* C₃H₆S in P2₁/c, no. 14: r²SCAN+D3(BJ) calculated band-gap energy 2.05 eV
* Ni₃PtFe in Imm2, no. 44: EAM (force field) bulk modulus B_0 181 GPa
* Sn₂PbSe₃ in P-3m1, no. 164: WC calculated band-gap energy 0.00 eV
* Tl₂NaKCl₈ in I-4, no. 82: GGA-PBEsol atomic volume 28.1 Å3/atom
* Ga₂Au₂C₃ in R3m, no. 160, on the lattice of Au2Al2C3: r²SCAN calculated band-gap energy 0.00 eV
* AlLiSiS₄ in I-4, no. 82: PET-OMAD-S (machine-learned potential) minimum optical phonon frequency ω_min at the Γ point (imaginary modes negative) 101.9 cm^-1
* Co₂WNb₂Ti in I4mm, no. 107, -1.5% biaxial strain in the (001) plane: HSE calculated band-gap energy 0.00 eV
* InMoN2 in R-3m: r²SCAN atomic volume 13.2 Å3/atom